Simulation summary

Within r2SCAN+rVV10, GaN in the flat-layer P6_3/mmc-type hexagonal structure (planarity imposed), with Zn on 8.33% and Zr on 8.33% of cation sites (lattice-matched in plane to wurtzite (0001), biaxially strained by 0%, one SQS supercell (Ga40Zn4Zr4N48)) is found to have an average Bader charge of Ga of 1.69 e, an average Bader charge of Zn of 1.11 e, an average Bader charge of Zr of 2.32 e and an average Bader charge of N of -1.70 e. A Zn atom (bonded to 4 O at 1.96 to 2.09 Å) in amorphous In-Ga-Zn-O (In:Ga:Zn = 2:3:1) (pristine, quenched model 7) was studied in r2SCAN (remark: such values missed their lab check; a learned potential made the glass), where its QCC C_Q for Zn-67 equals 10.2 MHz and its electric field gradient asymmetry parameter equals 0.47. Within RPBE on r2SCAN geometries, Hf diffusing by the vacancy mechanism in Ru1 Si1 (Pm-3m) (replacing silicon, with a silicon-site vacancy as its partner) (remark: not checked against measurements; activation energies built on it missed their lab check) is found to have a barrier to long-range 3D migration of 3.60 eV and a peak energy of the highest impurity–vacancy exchange step, measured from the most strongly bound impurity–vacancy pair of 3.60 eV. the aqueous conversion of [MoO2(C2HO4)(C2H2O4)(C2O4)]⁻ (distorted octahedral, singlet, ligand bound by 4 carboxyl O, protonated at carboxyl O ×3) to [MoO2(C2HO4)3]⁻ (octahedral, singlet, ligand bound by 4 carboxyl O, protonated at carboxyl O ×3) (balanced by liquid water; ligand, in any protonation state: oxalate) was studied in ωB97M-V/SMD//B3LYP-D4 with no outer waters (remark: not checked against measurements), where its standard free energy change ΔG° at 25 °C equals -1.4 kJ mol⁻¹.